Calculated properties

Q: What does r²SCAN on r²SCAN+rVV10 geometries give for a freestanding (111)-oriented HfO2 thin film 5 cation layers thick, cut from the ferroelectric orthorhombic Pca2_1 phase (polar axis c, with 4 × (O added as a peroxide) on each face per 45 Å² cell) (remark: not checked against measurements; the relaxation didn't fully converge; unsure, as the film's gap is nearly or fully closed in r2SCAN+rVV10; without spin, though a triplet is lower in r2SCAN+rVV10; includes the effect of the field from its faces' net charge)?
A: The slab energy in excess of the bulk crystal and free O2 at 0 K, divided by the total area of both surfaces is 2.299 J/m^2, the energy with respect to the bulk monoclinic (P21/c) phase and isolated O2 at 0 K is 706.3 meV per cation and the energy change on O2 uptake by the bare film to form peroxide, per oxygen atom added (negative if favored) is 0.559 eV.

Q: What does r²SCAN+rVV10 give for a freestanding (011)-oriented ZrO2 thin film 8 cation layers thick, cut from the ferroelectric orthorhombic Pca2_1 phase (polar axis c, with 3 × (O replaced by 2 F) on each face per 38 Å² cell) (remark: not checked against measurements; includes the effect of the field from its faces' net charge)?
A: The slab excess energy over the bulk crystal and isolated HF and H2O at 0 K, divided by the combined area of both faces is -0.821 J/m^2 and the ΔE vs. bulk m-phase (P21/c) and free HF and H2O at 0 K is -207.6 meV per cation.